Calculated properties

compound, symmetry, system, theory, remark, result, measured
CoFePt4, P21/m, -, EAM (force field), -, minimum optical phonon frequency ω_min at the Γ point (imaginary modes negative) 65.90 cm⁻¹, -
BaK2O7Ta2, I4/mmm, lattice fixed to that of K2SrTa2O7, HSE, -, calculated minimum direct energy gap 3.945 eV; directionally averaged hole effective mass (harmonic mean) 1.549 mₑ, -
SSeW, P3m1, under biaxial strain of +1.5% in the (0001) plane, GFN1-xTB (tight binding), doubtful: it relaxed to a cell whose proportions differ from the given one's by over 8%, mean atomic volume 18.1 Å³/atom, -
ordered Co2Si0.5Ge0.5, Pmn21, -, GGA-PBEsol, -, ΔHf -0.37 eV/atom, -
Ag7Al, Fm-3m, -, HSE, -, minimum optical phonon frequency ω_min at the Γ point (imaginary modes negative) 48.18 cm⁻¹, -
Pd5SnTe2, I4/mmm, under biaxial strain of +2% in the (001) plane, LDA (VWN), -, mean density of states in a window of roughly ±0.2 eV centred on EF 0.465 states/eV per atom, -
C2H6Cl2SO, P21, -, HSE06+D3, -, mean atomic volume 13.5 Å³/atom, -
Nb, Fd-3m, -, HISS, -, K0 195 GPa, Nb (Im-3m): bulk modulus 170.2 GPa (300 K)
Pb2S3Sn, Amm2, "uniaxial ε_[001] = -1.5%, ε⊥ = 0", rev-vdW-DF2, -, electron effective mass m* 0.20 mₑ, -
ordered GeSe0.5Te0.5, -, "2D form, biaxial strain ε∥ = +0.75%", evGW0@PBEsol, -, calculated E_gap 1.03 eV, -
CaZn, Cmcm, -, SevenNet-l3i5 (machine-learned potential), -, mean atomic volume 26.9 Å³/atom, -
BiInSe2, R3m, +1.5% [1-100] uniaxial strain, r²SCAN+rVV10, -, directionally averaged hole effective mass (harmonic mean) 0.234 mₑ; elastic strain energy 0.842 meV per atom; uniaxial normal stress (compression negative) 0.619 GPa, -
Co2NiSi2, R3m, -, GGA-PBEsol, -, mean atomic volume 10.5 Å³/atom, -
cubic F6K3Sc, Fm-3m, -, HSE, -, calculated minimum direct energy gap 8.282 eV; 50th-percentile optical transition energy 18.41 eV, -
Hf4MgN5, I4/m, +0.75% [001] uniaxial strain, MACE-MPA-0 (machine-learned potential), -, elastic strain energy 0.713 meV per atom; uniaxial normal stress (compression negative) 2.647 GPa, -
Cd2Hg2S3Se, Pm, under biaxial strain of -2.25% in the (010) plane, HSE, -, mean atomic volume 26.0 Å³/atom, -